Calculated properties

When VMnAl$_2$ [P4/mmm, #123] ((001)-plane biaxial strain: +3%, cell clamped out of plane) is calculated with PBEsol+SOC, the near-Fermi-level density of states (DOS, window half-width ≈ 0.2 eV) is 0.760 states/eV per atom, the highest spin moment of any atom is 2.357 Bohr magnetons and the magnitude of the largest atomic orbital magnetic moment is 0.026 Bohr magnetons. We ran r2SCAN+SOC on Ta2VW3 [P4/mmm] and found that its near-Fermi-level density of states (DOS, window half-width ≈ 0.2 eV) is 0.794 states/eV per atom. We ran HISS on Co$_2$Ag$_2$Ir$_3$ [Cm, #8] (-0.8% isotropic strain within the (001) plane) and found that its near-Fermi-level density of states (DOS, window half-width ≈ 0.2 eV) is 0.244 states/eV per atom, its DOS spin polarization near E$_F$ is 17.98 % and its highest spin moment of any atom is 2.311 Bohr magnetons. We ran r²SCAN on ZrTa$_3$C$_4$ [C2/m, #12] (+1.6% uniaxial deformation along [100]) and found that its near-Fermi-level density of states (DOS, window half-width ≈ 0.2 eV) is 0.285 states/eV per atom, its strain-induced change in total energy is 4.161 meV/atom and its uniaxial stress (+ tensile, − compressive) is 7.445 GPa. When K$_2$ZrTaO$_6$ [Fm$\bar{3}$m, #225] (+2.25% isotropic strain within the (001) plane) is calculated with LDA, the near-Fermi-level density of states (DOS, window half-width ≈ 0.2 eV) is 0.523 states/eV per atom, the strain-induced change in total energy is 17.28 meV/atom and the average in-plane stress (tensile positive) is 8.760 GPa. We ran r²SCAN on ZrV$_2$CrC$_4$ [R3m, #160] and found that its near-Fermi-level density of states (DOS, window half-width ≈ 0.2 eV) is 0.379 states/eV per atom, its DOS spin polarization near E$_F$ is 3.77 % and its highest spin moment of any atom is 2.243 Bohr magnetons. When Y4CoCuS2 [Amm2] (+1.5% biaxial strain in the (001) plane) is calculated with WC, the near-Fermi-level density of states (DOS, window half-width ≈ 0.2 eV) is 0.614 states/eV per atom, the strain-induced change in total energy is 5.495 meV/atom and the average in-plane stress (tensile positive) is 2.722 GPa. We ran rMS-RPBEl on Ti$_2$Nb$_2$Ge$_3$ [R$\bar{3}$m, #166] (remark: doubtful: the average over energy may be far from the value at the Fermi level itself, and can even change the other way) and found that its near-Fermi-level density of states (DOS, window half-width ≈ 0.2 eV) is 0.367 states/eV per atom. When XA-type Fe$_2$CoSi is calculated with LDA, the near-Fermi-level density of states (DOS, window half-width ≈ 0.2 eV) is 0.477 states/eV per atom, the average band velocity magnitude at E$_F$ is 3.573 10⁵ m/s, the DOS spin polarization near E$_F$ is 31.51 % and the highest spin moment of any atom is 2.585 Bohr magnetons. We ran r²SCAN on SrNiCu$_4$ [P$\bar{6}$m2, #187] (with the lattice vectors of SrPdCu$_4$) and found that its near-Fermi-level density of states (DOS, window half-width ≈ 0.2 eV) is 0.336 states/eV per atom. When BaAsF [Cmcm, #63] is calculated with PBEsol+D3(BJ) (remark: doubtful: the k-mesh, or the interpolation on it, may be too coarse), the near-Fermi-level density of states (DOS, window half-width ≈ 0.2 eV) is 0.174 states/eV per atom. When epsilon-Ti$_2$N [P4$_2$/mnm, #136] (sheared by +4.5% between the [110] and [001] axes) is calculated with r2SCAN-L, the near-Fermi-level density of states (DOS, window half-width ≈ 0.2 eV) is 0.483 states/eV per atom. When Nb$_2$AlC MAX phase is calculated with r2SCAN+SOC, the near-Fermi-level density of states (DOS, window half-width ≈ 0.2 eV) is 0.371 states/eV per atom. When WCoNi2Si5 [Imm2] is calculated with SCAN, the near-Fermi-level density of states (DOS, window half-width ≈ 0.2 eV) is 0.474 states/eV per atom. When NiSbSn [R$\bar{3}$m, #166] (-0.5% isotropic strain within the (0001) plane) is calculated with rSCAN, the near-Fermi-level density of states (DOS, window half-width ≈ 0.2 eV) is 0.490 states/eV per atom. When MgLaPt [C2/m, #12] (at p = 2 GPa) is calculated with BEEF-vdW, the near-Fermi-level density of states (DOS, window half-width ≈ 0.2 eV) is 0.732 states/eV per atom. When VWSi$_2$C$_4$ [P3m1, #156] is calculated with GGA-PBEsol, the near-Fermi-level density of states (DOS, window half-width ≈ 0.2 eV) is 0.328 states/eV per atom. We ran LDA+SOC on Ti$_4$AgAl$_5$ [P4/mmm, #123] and found that its near-Fermi-level density of states (DOS, window half-width ≈ 0.2 eV) is 0.765 states/eV per atom. We ran HSE on BaZnSi [P6$_3$/mmc, #194] and found that its near-Fermi-level density of states (DOS, window half-width ≈ 0.2 eV) is 0.140 states/eV per atom. When SrAuSn$_2$ [Cmcm, #63] (+1% uniaxial deformation along [100]) is calculated with GGA-PBEsol, the near-Fermi-level density of states (DOS, window half-width ≈ 0.2 eV) is 0.348 states/eV per atom, the strain-induced change in total energy is 0.206 meV/atom and the uniaxial stress (+ tensile, − compressive) is 0.411 GPa. We ran GGA-PBEsol on FeRu$_7$ [Fm$\bar{3}$m, #225] and found that its near-Fermi-level density of states (DOS, window half-width ≈ 0.2 eV) is 1.107 states/eV per atom, its DOS spin polarization near E$_F$ is -12.99 % and its highest spin moment of any atom is 1.557 Bohr magnetons. We ran GGA-PBEsol on Co$_2$PtIr$_2$Al$_3$ [Pmm2, #25] and found that its near-Fermi-level density of states (DOS, window half-width ≈ 0.2 eV) is 0.583 states/eV per atom, its DOS spin polarization near E$_F$ is -9.24 % and its highest spin moment of any atom is 0.962 Bohr magnetons. We ran GGA-PBEsol on FeNiSb [P$\bar{6}$2m, #189] (remark: not the ground state) and found that its near-Fermi-level density of states (DOS, window half-width ≈ 0.2 eV) is 0.889 states/eV per atom, its DOS spin polarization near E$_F$ is -59.45 %, its highest spin moment of any atom is 2.154 Bohr magnetons, its MCA energy (positive for easy-axis anisotropy) is -0.156 meV/atom, its MAE per unit volume (positive for easy-axis anisotropy) is -1.724 MJ/m³ and its M$_{orb}$ for the most magnetic atomic species is 0.089 Bohr magnetons. When eta-AuSn$_4$ [Ccce, #68] (uniaxial ε_[100] = +3.6%, ε$_⊥$ = 0) is calculated with GGA-PBEsol, the near-Fermi-level density of states (DOS, window half-width ≈ 0.2 eV) is 0.488 states/eV per atom and the uniaxial stress (+ tensile, − compressive) is 3.076 GPa.